With DFT (r2SCAN), we obtain for Cu substituting for Si at the Σ13 (510)[001] symmetric tilt grain boundary in diamond-cubic Si (charge 0, one solute atom per 1.51 nm²) (remark: not checked against measurements) a segregation energy at the most stable site, relative to a substitutional site in bulk Si (negative = favorable segregation) of -0.79 eV.